{"compound": "low-density amorphous InGaZnO₄ (4.75 g/cm³)", "system": "In atom (bonded to 6 O; 2.81 Å from the defect) at interstitial H (charge -1; as a hydroxyl; nearest metals Zn at 2.4 Å, In at 2.7 Å, In at 2.8 Å, Zn at 2.9 Å and In at 2.9 Å)", "method": "DFT-r2SCAN", "remark": "such values missed their lab check, which had only other elements; a learned potential made the glass; metals trap two of the electrons, and in HSE06 such forms are almost never as stable as charge +1; includes a lasting rearrangement of the glass", "quadrupole coupling C_Q of ¹¹⁵In [MHz]": 45, "field-gradient asymmetry η": 0.30}